Simulation summary

Within HSE06, ullmannite-type IrBiTe is found to have a calculated minimum direct band gap of 1.280 eV. Within r2SCAN, CdZn$_2$STe$_2$ in I$\bar{4}$m2, no. 119 is found to have a volume per atom of 27 Å^3/atom. Within HSE12s, a neutral Ta vacancy in VTaO4 in C2/m (36-atom cell) (remark: doubtful) is found to have a calculated largest energy gap near the Fermi level of 1.714 eV. Cd$_3$Zn$_3$S$_4$Se$_2$ in Cm, no. 8 was studied in r2SCAN, where its formation energy per atom equals -0.9 eV/atom. Within HSE06, the neutral point defect $\mathrm{V_{Au}}$ (4-fold site) in Sr$_3$Mg$_2$Au$_4$Ga$_2$ in P$\bar{3}$m1, no. 164 (33-atom cell) is found to have a mean density of states in a window of roughly ±0.4 eV centred on E$_F$ of 0.457 states/eV per atom. A film, in (001) orientation, of TiCoGa$_2$ (about 9 Å thick (on the ordered crystal's own axes), with Si for the outermost Ga) was studied in LDA, where its E$_{vac}$ − E$_F$ equals 4.7 eV. Within HISS, a Sc$_2$BiSbO$_8$(010) slab in Cmmm, no. 65 (10.4 Å film) is found to have a calculated band gap of 3.1 eV. Within HSE06, the neutral point defect $\mathrm{V_{P}}$ in CoPTe in Pmn2$_1$, no. 31 (24-atom cell) is found to have a mean density of states in a window of roughly ±0.4 eV centred on E$_F$ of 0.197 states/eV per atom. Within MACE-MPA-0 (machine-learned potential), the point defect $\mathrm{S_{N}}$ in Y$_4$CNSe$_2$ in P2/m, no. 10 (1 in 4) is found to have a substitution energy of -0.7 eV. Within r2SCAN, Fe2IrCo2NiGa2 in P-4m2 is found to have a mean density of states in a window of roughly ±0.4 eV centred on E$_F$ of 0.444 states/eV per atom, a degree of spin polarisation around E$_F$ of -34.74 % and a maximum site-projected spin moment of 3.017 μB. A two-dimensional (2D) nanosheet of HgPH$_3$ in P2$_1$/m, no. 11 (3 layers) was studied in r2SCAN+rVV10, where its cleavage energy E$_{cl}$ equals 0.3 J m-2. a MgGaNO(100) slab in Pca2$_1$, no. 29 (8.4 Å film) was studied in SOGGA (remark: doubtful: it includes the strain energy of another functional's geometry), where its specific surface energy equals 1.6 J m-2.